Computed values

3C-silicon carbide, interstitial boron atom (B(i)), q = +3, without phonon-carrier scattering / HSE06 (partly with r2SCAN force constants) + T-matrix and Boltzmann transport (remark: the same calculation in r2SCAN missed its lab check on dopants that give free carriers; the defect's scattering is probably a little low; may not be converged in the phonon mesh) / threshold defect concentration (lowering the lattice thermal conductivity at 300 K by 10%): 1.3e+19 cm⁻³ / threshold defect concentration (lowering the lattice thermal conductivity at 300 K by 50%): 3.9e+20 cm⁻³
cubic diamond (carbon), substitutional yttrium (Y(C)), q = -1, without phonon-carrier scattering / r2SCAN + T-matrix and Boltzmann transport (remark: this method missed its lab check on dopants that give free carriers) / threshold defect concentration (lowering the lattice thermal conductivity at 300 K by 10%): 1.2e+18 cm⁻³ / threshold defect concentration (lowering the lattice thermal conductivity at 300 K by 50%): 1.5e+19 cm⁻³